A 2D sheet of In₄Ga₂Se₅S was studied in PBE0@PBE (remark: doubtful), where its ionization energy equals 6.8 eV.